Computed values

Within r2SCAN with spin-orbit coupling, monoclinic Zn2Sn2Sb3P (space group C2) is found to have a r²SCAN spin-splitting energy ΔE at the CBM of 40 meV, a linear spin-splitting coefficient at the conduction band minimum (r2SCAN) of 3.31 eV Å, a r2SCAN Rashba fraction of the CBM spin texture of 68 %, a proportion of conduction band edge spin polarization along one axis, r2SCAN meta-GGA of 89 %, an overall single-axis fraction of the CBM spin texture (r2SCAN) of 86 % and a valley splitting at the valence band maximum (r2SCAN) of 0.000 meV.